Computed values

| Compound | Space group | Method | Mean atomic volume [A^3/atom] |
|---|---|---|---|
| K₃Au₂ | Immm, orthorhombic | DFT (r2SCAN) | 34.6 |